## Pd3Ni3GeSi5 (space group P4mm), -3.6% uniaxial strain along [110], other dimensions held
HSE12s results
computed energy band gap: 0.00 eV

## In4SnC2Se (space group P-6m2)
r2SCAN results
mass density: 7.394 g/cm3
mean nearest-neighbour distance: 2.559 Å
cell parameter a: 3.585 Å
cell length c: 13.74 Å
⟨d⟩ from the In site to its 3 NNs: 2.401 Å

## Zr4Te5S (space group C2/m), +3% biaxial strain in the (010) plane
rMGGAC results
electronic density of states near the Fermi level (within about 0.2 eV): 0.330 states/eV per atom

## CTe2 (space group Cmce), at 6 GPa
vdW-DF-C09 results
remark: without LO-TO splitting
highest optical phonon frequency at Γ: 875 cm-1

## CaH2F4 (space group Fddd, no. 70)
PBEsol results
formation energy: -2.69 eV atom⁻¹

## TiCo2NiSi5 (space group P3m1, no. 156), ε_[11-20] = +0.8%, uniaxial
r2SCAN results
reflectance at 589 nm: 40.85 %
n(589 nm): 3.701
extinction coefficient at 589 nm: 1.711
n(193 nm): 1.913
extinction coefficient at 193 nm: 2.795

## Nb4AlN3 (space group P6_3/mmc, no. 194)
r2SCAN results
formation energy: -0.98 eV atom⁻¹

## UO2Br (space group Cmcm, no. 63), ε_[100] = +0.8%, uniaxial
MACE-MPA-0+D3(BJ) (machine-learned potential) results
total energy per atom referenced to zero strain: 1.339 meV/atom
tension-positive uniaxial stress: 2.593 GPa

## Cu2PbSeTe2 (space group Cmc2_1, no. 36)
PBEsol results
formation energy: -0.08 eV atom⁻¹

## PbGe7SeTe7 (space group Cm, no. 8), ε_[100] = -4.5%, uniaxial
r2SCAN results
CBM effective mass: 0.23 m₀

## CdZr2Mo (space group P4/mmm, no. 123)
MS-B86bl results
atomic volume: 20.2 Å³ per atom

## CdHg2Zn2Se5 (space group R3m), R3m order with 0% unlike pairs
Stillinger-Weber (force field) results
atomic volume: 25.7 Å³ per atom

## AgAlTiSe4 (space group I-4)
SCAN results
formation energy: -0.84 eV atom⁻¹

## Mg3Sn3S2Te4 (space group P4mm, no. 99)
MACE-MPA-0 (machine-learned potential) results
remark: without LO-TO splitting
highest optical phonon frequency at Γ: 279 cm-1

## Hg5Zn2Se3Te4 (space group R3m, no. 160)
PET-OMAD-S (machine-learned potential) results
Hill-averaged shear modulus GH: 14.49 GPa
VRH-averaged elastic modulus E: 39.36 GPa
c11: 69.32 GPa
c12: 35.38 GPa
c13: 32.03 GPa
c33: 78.29 GPa

## Mg2Ta2O7 (space group C2/m), -0.5% uniaxial strain along [100]
mBJ results
50th-percentile optical transition energy: 10.40 eV

## SiCl4 (space group I-43m), at 1.5 GPa
rVV10 results
orientationally averaged effective hole mass (harmonic average): 1.517 m₀

## Ag3Co5 (space group Pmm2, no. 25)
r2SCAN results
remark: doubtful: it includes the strain energy of another functional's geometry
formation energy: 0.39 eV atom⁻¹

## MoRuCo2 (space group I4/mmm, no. 139)
PBEsol results
electronic density of states near the Fermi level (within about 0.2 eV): 1.147 states/eV per atom
mean Fermi velocity ⟨vF⟩: 2.605 10⁵ m/s

## SrSn2NiF8 (space group P2/m, no. 10), at the lattice parameters of SrCo2NiF8
SOGGA results
orientationally averaged effective hole mass (harmonic average): 1.448 m₀
maximum site-projected spin moment: 1.599 μ_B

## MgNbFe2 (space group Fm-3m, no. 225)
PBEsol+SOC results
computed energy band gap: 0.00 eV

## Mg3Y4Co2 (space group P2/m, no. 10)
PBEsol results
formation energy: -0.16 eV atom⁻¹

## ScMnC2 (space group P4/nmm, no. 129)
r2SCAN results
remark: doubtful; without LO-TO splitting
highest optical phonon frequency at Γ: 1141 cm-1

## molybdenum diselenide (space group P-6m2, no. 187), at p = 0.5 GPa
HSE06+D3 results
cell parameter a: 3.256 Å
cell length c: 7.055 Å
mass density: 6.509 g/cm3
mean nearest-neighbour distance: 2.504 Å
d_min(Se–first shell): 2.504 Å
longest Se–neighbour distance in the first coordination sphere: 2.504 Å
expt.: MoSe2 (hexagonal, P63/mmc) at ambient pressure: density 6.9 g/cm³ (298 K)

## KTlCdSnSe4 (space group I222), on the lattice of KTlCdSnTe4
r2SCAN results
mean nearest-neighbour distance: 2.872 Å
⟨d⟩ from the Se site to its 2 NNs: 2.675 Å

## Zn2SeO (space group P-4m2, no. 115)
MVS results
CBM effective mass: 0.18 m₀

## Cs4CrGeBr12 (space group R-3m, no. 166), ε_[0001] = +3%, uniaxial
N12 results
magnetic moment per atom: 0.12 μ_B/atom

## Au2HgSiS3Se (space group Cm, no. 8)
MVS results
orientationally averaged effective hole mass (harmonic average): 0.517 m₀
50th-percentile optical transition energy: 5.532 eV

## AgAlZrTe4 (space group I-4, no. 82)
PBEsol results
atomic volume: 32.5 Å³ per atom

## hexagonal URe2, ε_[0001] = +1%, uniaxial
r2SCAN results
mean lateral strain ε_lat: -0.381 %

## TiBrI2 (space group Ama2, no. 40), ε_[010] = +1%, uniaxial
r2SCAN+D3(BJ) results
electronic density of states near the Fermi level (within about 0.2 eV): 0.592 states/eV per atom
spin polarization near the Fermi level: 99.80 %
maximum site-projected spin moment: 0.927 μ_B
total energy per atom referenced to zero strain: 0.226 meV/atom
tension-positive uniaxial stress: 0.187 GPa

## NiCo6In (space group P4/mmm)
MACE-MPA-0 (machine-learned potential) results
c44: 104.6 GPa
Poisson's ratio (Voigt–Reuss–Hill average): 0.312
isotropic aggregate VP: 5.440 km s⁻¹
polycrystalline shear wave velocity: 2.843 km s⁻¹
elastic-constant Debye temperature TD: 412.5 K